With MACE-MPA-0 (machine-learned potential), we obtain for ordered GeS₀.₆Se₀.₄ (space group Immm) a formation energy of -0.2 eV per atom.
With r2SCAN meta-GGA, we obtain for Ca2ZnO3 (space group C2/m) an electron effective mass of 0.36 m_0.
With r2SCAN meta-GGA, we obtain for HfThCl₈ (space group I-4m2) (biaxially strained by +1.5% in the (110) plane, cell otherwise fixed) (remark: without LO-TO splitting) a highest-frequency Γ mode without LO–TO splitting of 337 cm^-1.
Calculations on ZnPbSn₂S₂Se₂ (space group P2/m) with PET-OMAD-S (machine-learned potential) (remark: doubtful: the cell and its end members may not have kept one structure) yield an enthalpy of mixing ΔH_mix from the P2/m end members PbSnSSe and ZnSnSSe of 54.43 meV per atom.
With r2SCAN+D3(BJ)-ATM, we obtain for NaBiZr₂O₆ (space group R3) an electron effective mass of 0.65 m_0.
Calculations on B5N4Sb (space group I-4) with r2SCAN meta-GGA yield a transverse wave speed cT in a polycrystalline solid of 6.255 km s⁻¹ and a θD^el of 1024 K.
With r2SCAN meta-GGA, we obtain for V₂Pt₃Zn (space group P4/mmm) a ρph(300 K) in the ab plane of 18.41 uOhm cm, a phonon-limited electrical resistivity ρc at 300 K of 17.89 uOhm cm, an EPC constant λ of 0.407 and a mean free path le of conduction electrons at 300 K of 7.494 nm.
With rVV10, we obtain for TiMo₃Se₂Te₆ (space group P3m1) (uniaxial [1-100] strain of +2%, laterally clamped) a mean density of states in a window of roughly ±0.4 eV centred on EF of 0.322 states/eV per atom, an E_strain of 3.376 meV per atom and an applied uniaxial stress (σ > 0 for tension) of 2.102 GPa.
With TM, we obtain for Ir₃Ga₂Al (space group P4/mmm) (biaxial ε∥ = -0.75%, (001) plane) an atomic volume of 14 Å3/atom.
Calculations on LiCa₂SbO (space group P4/mmm) with MACE-MPA-0 (machine-learned potential) yield a lowest optical phonon frequency at Γ (imaginary shown as negative) of 108.2 cm^-1.
Calculations on ordered Mg₀.₅Zn₀.₅Te (space group I-42d) (biaxially strained by +1% in the (110) plane, cell otherwise fixed) with r2SCAN meta-GGA yield an E_strain of 1.909 meV per atom and a mean in-plane stress (negative in compression) of 0.959 GPa.
Calculations on Ta₄N₂PAs (space group P-6m2) with HSE06 hybrid DFT yield a mean density of states in a window of roughly ±0.2 eV centred on EF of 0.384 states/eV per atom.
With WC, we obtain for ordered TaSi₀.₅Ge₀.₅ (space group P2/m) a mean density of states in a window of roughly ±0.2 eV centred on EF of 0.418 states/eV per atom and a mean carrier speed at the Fermi energy of 7.516 10⁵ m/s.
Calculations on In₂Ga₂AsSbP₂ (space group Pm) (at a pressure of 2 GPa) with PBEsol+D3 (remark: doubtful: the gap is so narrow that the bands may be crossed or inverted) yield a computed minimum direct band gap of 0.037 eV.
Calculations on MnGa (space group Cmcm) (+3.6% shear strain between [100] and [010]) with r2SCAN+rVV10 yield a total magnetic moment per atom of 1.7 μ_B/atom.
Calculations on Sr2OI2 (space group Ibam) (+2% biaxial strain in the (100) plane, other dimensions held) with r2SCAN+D4 (remark: without LO-TO splitting) yield a highest-frequency Γ mode without LO–TO splitting of 438 cm^-1.
With HSE06 hybrid DFT, we obtain for 3R delafossite YCuO₂ an atomic volume of 15 Å3/atom.
With optB88-vdW, we obtain for VPd3 (space group Pm-3m) (+2.4% biaxial strain in the (111) plane, other dimensions held) (remark: not the ground state) a mean density of states in a window of roughly ±0.2 eV centred on EF of 1.312 states/eV per atom, a mean carrier speed at the Fermi energy of 2.137 10⁵ m/s, a spin polarisation near the Fermi level of 84.00 %, a largest atomic spin magnetic moment of 1.439 μB, an E_strain of 20.75 meV per atom and a mean in-plane stress (negative in compression) of 9.022 GPa.
Calculations on KSrSb (space group P63/mmc) with PET-OMAD-S (machine-learned potential) yield a formation energy of -0.8 eV per atom.
Calculations on KBa2BiO (space group P4/mmm) (on the lattice of KBa2SbO) with PBEsol0 yield a computed minimum direct band gap of 1.324 eV.
With DFT-LDA, we obtain for Ni₂Al (space group Cmc2₁) (at a pressure of 10 GPa) an atomic volume of 11 Å3/atom.
With r2SCAN+rVV10, we obtain for Co4Ti3Fe (space group Im-3m) a formation energy of -0.3 eV per atom.
With DFT (PBEsol), we obtain for ordered Cd₀.₇₅Hg₀.₂₅Te (space group R3m) an atomic volume of 34 Å3/atom.
Calculations on NaCl-type chromium monocarbide (biaxial ε∥ = +0.8%, (110) plane) with SOGGA yield an atomic volume of 8 Å3/atom.
With r2SCAN meta-GGA, we obtain for Ga₂Al₂P₃Sb (space group Amm2) a lowest optical phonon frequency at Γ (imaginary shown as negative) of 57.89 cm^-1, an average κL at 300 K of 27.32 W m⁻¹ K⁻¹ and a Tr(κL)/3 at 300 K with zero isotopic mass variance of 28.00 W m⁻¹ K⁻¹.
Calculations on CrTiSi₃C₅ (space group P3m1) with HISS yield a largest atomic spin magnetic moment of 2.235 μB.
Calculations on YAu₂Tl (space group Fm-3m) with DFT-LDA yield a formation energy of -0.7 eV per atom.
With r2SCAN meta-GGA, we obtain for Ta₂AgPdAl₂ (space group C2/m) (cell parameters taken from Ta₂CuPdAl₂) a lowest optical phonon frequency at Γ (imaginary shown as negative) of 70.19 cm^-1.
Calculations on ZnInAlS4 (space group I-4) with HSE06 hybrid DFT yield a computed minimum direct band gap of 3.389 eV.
Calculations on Nb₂TiMo (space group Fm-3m) with r2SCAN meta-GGA yield a D_calc of 8.069 g/cm³, an average nearest-neighbor distance of 2.803 Å, a unit-cell edge length a of 6.474 Å and a ⟨d⟩ from the Ti site to its 8 NNs of 2.803 Å.
Calculations on cadmium diarsenide (CdAs₂) (space group I4₁22) (-1.5% axial strain in the [110] direction) with HSE06 hybrid DFT yield a unit-cell edge length a of 8.001 Å, a unit-cell parameter c of 4.732 Å, a D_calc of 5.750 g/cm³, an average nearest-neighbor distance of 2.528 Å, a shortest As–neighbor distance in the first coordination shell of 2.432 Å and a d_max from As to its first coordination shell of 2.726 Å. Measurements on unstrained CdAs2 (tetragonal, I4122) find a = 7.95, c = 4.68 Å and a density of 5.64 g/cm³.
With DFT (PBEsol), we obtain for La₂AuAg₃ (space group Pmm2) (at a pressure of 3 GPa) a mean density of states in a window of roughly ±0.2 eV centred on EF of 0.878 states/eV per atom.